Simulation summary

## single-layer GaSe-structured InTe atop a polar single layer of α-In2Se3-structured Ga2Se3, √3×√3 on 2×2 cells, rotated by 30°, the polar layer strained to fit
r2SCAN+rVV10 results
remark: not checked against measurements
biaxial strain of the α-In2Se3-type Ga2Se3 layer: -1.45 %
magnitude of the electrostatic potential step across a lone α-In2Se3-type Ga2Se3 layer on this lattice: 1.322 V
biaxial strain of the GaSe-type InTe layer: 0.00 %